First-principles data

Task: estimate the HSE06 result for the complex formed by a Be dopant on a Ga site and a Sn dopant on a Ga site in wurtzite GaN [P63mc] (ground-state configuration in each charge state) (remark: not checked against measurements).
Answer: change in formation energy at a hydrostatic volume change of -1.5% (charge 0) -24 meV, change in formation energy at a hydrostatic volume change of +1.5% (charge 0) 20 meV, change in formation energy at -2% biaxial strain in the (001) plane (charge 0) -53 meV, change in formation energy at +2% biaxial strain in the (001) plane (charge 0) 18 meV, change in formation energy at -1% strain under uniaxial stress along [100] in the most favourable orientation (charge 0) -10 meV and change in formation energy at +1% strain under uniaxial stress along [100] in the most favourable orientation (charge 0) 3 meV

Task: estimate the HSE06 result for the complex formed by a Ca dopant on a La site and a N dopant on an O site in rhombohedral perovskite AlLaO3 (ground-state configuration in each charge state) (remark: rough, as the host's stress is far from linear; the supercell may bias an open shell's anisotropy; depends on the cell's size; not checked against measurements).
Answer: change in formation energy at a hydrostatic volume change of -1.5% (charge +3, Fermi level at the valence band top) 176 meV, change in formation energy at a hydrostatic volume change of +1.5% (charge +3, Fermi level at the valence band top) -186 meV and change in formation energy at +2% biaxial strain in the (001) plane (charge +3, Fermi level at the valence band top) 143 meV

Task: estimate the HSE06 result for the complex formed by an Al dopant on a Si site and a Sc dopant on a Si site in 4H-SiC [P63mc] (ground-state configuration in each charge state) (remark: the pair may not be bound; not checked against measurements).
Answer: change in formation energy at a hydrostatic volume change of -1.5% (charge -2, Fermi level at the valence band top) 304 meV, change in formation energy at a hydrostatic volume change of +1.5% (charge -2, Fermi level at the valence band top) -300 meV, change in formation energy at -2% biaxial strain in the (001) plane (charge -2, Fermi level at the valence band top) 666 meV, change in formation energy at +2% biaxial strain in the (001) plane (charge -2, Fermi level at the valence band top) -1032 meV, change in formation energy at -1% strain under uniaxial stress along [100] in the most favourable orientation (charge -2, Fermi level at the valence band top) 25 meV and change in formation energy at +1% strain under uniaxial stress along [100] in the most favourable orientation (charge -2, Fermi level at the valence band top) -245 meV

Q: What does HSE06 give for the complex formed by an Y dopant on a Zr site and an Y dopant on a Zr site in monoclinic ZrO2 [P21/c] (ground-state configuration in each charge state) (remark: not checked against measurements)?
A: The change in formation energy at a hydrostatic volume change of -1.5% (charge 0) is 232 meV, the change in formation energy at a hydrostatic volume change of +1.5% (charge 0) is -222 meV, the change in formation energy at -2% biaxial strain in the (001) plane (charge 0) is 518 meV, the change in formation energy at +2% biaxial strain in the (001) plane (charge 0) is -539 meV, the change in formation energy at -1% strain under uniaxial stress along [100] (charge 0) is 114 meV and the change in formation energy at +1% strain under uniaxial stress along [100] (charge 0) is -121 meV.